With r2SCAN+rVV10, we obtain for monoclinic Zn2(O2)F4 in C2/m, no. 12 an EFG tensor eigenvalue Vzz for Zn of 4.06 ×10²¹ V/m², an electric field gradient asymmetry η at the zinc nucleus of 0.02, a modulus of the zinc nuclear quadrupole coupling e²Qq/h of 12.0 MHz, a highest zero-field quadrupole resonance frequency of the Zn nuclei of 3.59 MHz, an EFG tensor eigenvalue Vzz for O of 14.3 ×10²¹ V/m² and an electric field gradient asymmetry η at the oxygen nucleus of 0.02.

With r2SCAN shifted to the HSE06 gap, we obtain for monoclinic PbPu(AsO4)2 in C2/m, no. 12 a refractive index along the b axis at 589 nm of 1.86, a real part of the refractive index for E ∥ a at 589 nm of 1.91 and a refractive index along c* at a wavelength of 589 nm of 1.92.

With r2SCAN, we obtain for orthorhombic Sc2TiNiIr2Al3 in Amm2, no. 38 a mean imaginary part of the interband dielectric function from 800 to 2500 nm of 40.

Calculations on orthorhombic YCo4Ge in Cmmm, no. 65 with r2SCAN yield a density of states at the Fermi level of 0.56 per eV per atom.